According to DFT-LDA, BaMo$_{2}$O$_{4}$ (space group Imma) has a net spin moment of 0.0 Bohr magnetons per atom. According to GGA-PBEsol, CaMnRuSi$_{2}$ (space group I$\bar{4}$m2) (120° spin spiral) has a net spin moment of 0.0 Bohr magnetons per atom. At the r2SCAN meta-GGA level, CeNiSi (space group P6$_{3}$/mmc) shows a bulk modulus K of 109 GPa. At the r2SCAN meta-GGA level, PbTaNO$_{2}$ (space group P4/mmm) (with the lattice vectors of BaTaNO$_{2}$) shows a hole eff. mass (directional harmonic avg.) of 0.381 mₑ, a Voigt–Reuss–Hill shear modulus of 107.5 GPa, a Young's modulus E in the Hill approximation of 270.1 GPa, an elastic tensor component C$_{11}$ of 322.6 GPa and an elastic tensor component C$_{12}$ of 96.15 GPa. At the r2SCAN+rVV10 level, PtZn$_{2}$Sn (space group P6$_{3}$/mmc) (remark: doubtful: it includes the strain energy of another functional's geometry) shows a ΔE$_{f}$ of -0.2 eV per atom. At the r2SCAN+D3(BJ)-ATM level, Cs$_{2}$CdSnTeSe$_{3}$ (space group Cmm2) shows a m$_{e}$* of 0.87 mₑ. According to evGW0@PBEsol, ZnGe2O5 (space group C2/c) has a calculated smallest direct gap of 4.555 eV. At the GGA-PBEsol level, Rb$_{4}$In$_{4}$As$_{3}$P (space group P1) shows a V/N of 32 Å³/atom.